Computed values

Q: What does DFT-PBEsol give for the band of the symmetric Mo-C stretch of CH3 bonded to three Mo (mixed with the rock of CH3 bonded to three Mo; one mode per cell) at the reacting site after the step GaMe3 → GaMe2* + Me* on clean (110) surface of molybdenum (computational cell 1.1 nm² in area) (remark: such values missed their lab check in r2SCAN+rVV10; the product may have lower forms)?
A: The ν̃_harm is 452 cm-1.

Task: estimate the rev-vdW-DF2 result for the band of the symmetric Mo-O stretch of O bonded to Cu and Mo (one mode per cell) at the reacting site after the step MoO2Cl2 → MoO2Cl* + Cl* on clean (111) surface of copper (computational cell 0.9 nm² in area) (remark: such values missed their lab check in r2SCAN+rVV10; the product may have lower forms).
Answer: ν̃_harm 866 cm-1